DFT results

* InN (P63mc) with Te on 2.78% of the N sites (8.9×10²⁰ cm⁻³), periodic array of neutral dopants, at the undoped r2SCAN lattice, no spin-orbit coupling: LAK on r²SCAN geometries (remark: not checked against measurements) Fermi level above the conduction band edge (undoped host with as many electrons in jellium) 1.523 eV
* amorphous indium gallium oxide with an atomic In:Ga ratio of 3:1, In atom (bonded to 5 O and 1 H; to 6 O without the defect; 2.30 Å from the defect) at an O vacancy holding one H (charge -1; as H on metal; the missing O was bonded to 2 In and 2 Ga; nearest metals Ga at 1.8 Å, In at 2.3 Å, In at 2.6 Å, Ga at 3.4 Å and Ga at 3.5 Å): r²SCAN (remark: such values missed their lab check, which had only other elements; a learned potential made the glass; the structure isn't a minimum in HSE06; it may ionize in a larger cell; metals trap two of the electrons, and in HSE06 such forms are almost never as stable as charge +1; includes a lasting rearrangement of the glass) quadrupole coupling C_Q of ¹¹⁵In -217 MHz, field-gradient asymmetry η 0.87